DFT results

According to LDA, a (010)-oriented surface of TiGa2F8 [No. 12] (d_slab = 10.3 Å) has an ionisation energy of 6.94 eV.
At the MGGAC level, a (010)-oriented surface of Rb2AuCuTe2 [No. 12] (d_slab = 8.1 Å) shows an ionisation energy of 3.26 eV.
According to vdW-DF3-opt2, a (100)-oriented surface of Ga4AlN3P2 [No. 5] (d_slab = 3.8 Å) has an ionisation energy of 4.92 eV.
At the r²SCAN level, a (010)-oriented surface of AgZnInSe3 [No. 8] (d_slab = 6.2 Å) shows an ionisation energy of 5.72 eV.
According to r²SCAN+SOC, a (110)-oriented surface of RbK2P [No. 225] (d_slab = 8.4 Å) has an ionisation energy of 2.55 eV.
At the PBEsol+D3(BJ) level, the (11-20) surface of Cs2K2HgSb2 [R-3m] (15.2 Å film) shows an ionisation energy of 2.85 eV.
At the HSE level, a (110)-oriented surface of LiBaGaP2 [No. 12] (d_slab = 7.6 Å) shows an ionisation energy of 4.38 eV.
At the TASK level, the (11-20) surface of YPdAs [P63mc] (8.6 Å film) shows an ionisation energy of 3.48 eV.
According to HLE17, an ultrathin sheet of Cu2CrSe4 [No. 121] (number of layers: 1) has an ionisation energy of 6.50 eV.
According to HSE03, a (100)-oriented surface of SrCaZnP2 [No. 36] (d_slab = 8.2 Å) has an ionisation energy of 3.89 eV.
At the HSE level, a (100)-oriented surface of InAlN2 [No. 33] (d_slab = 8.6 Å) shows an ionisation energy of 5.91 eV.
At the HSE level, the (001) surface of Na2TiO3 [C2/c] (5.0 Å film) shows an ionisation energy of 5.72 eV.